Simulation summary

wurtzite Al0.75Sc0.25N with La on 16.7% of the cation sites, (0001) film at -1% biaxial strain, one quasi-random Al28Sc12La8N48 cell; GGA-PBEsol (remark: not checked against measurements); open-circuit longitudinal sound velocity along the c axis 7.48 km s⁻¹
Ta,N-codoped polar orthorhombic ZrO2 (Pca2₁) with Ta on 12.5% of cation sites and N on 6.25% of anion sites, stress-free, single Zr28Ta4O60N4 special quasirandom structure, collective polarization reversal through the Pbcm intermediate with oxygen crossing the cation planes; LDA (remark: the same calculation in r2SCAN+rVV10 missed its lab check; real films switch at far lower fields); intrinsic coercive field from max. dE/dP along the path, forward switching 15.8 MV/cm; backward intrinsic coercive field (maximum-slope estimate from the switching path) 15.3 MV/cm
4H-carborundum, substitutional Al on the C site, 4H, hex. C site, net charge -1, 1E+20 defects/cc, excl. free-carrier scattering, orientation avg.; r2SCAN + T-matrix and Boltzmann transport (remark: this method missed its lab check on dopants that give free carriers); phonon thermal conductivity at 300 K with the defect's mass mismatch but unchanged force constants 373 W/mK
amorphous Ta2O5 with 4.7 OH per nm², reaction O-H* + MoO2Br2 → O-MoO2Br* + HBr, 1.27 nm² cell; r2SCAN+rVV10 (remark: not checked against measurements; one patch of a glass that a learned potential made; the product isn't quite the equation's; the slab has a lower form); reaction energy to the adsorbed products, relative to the separated reactants -1.16 eV; reaction energy from the separated reactants to the separated products -0.88 eV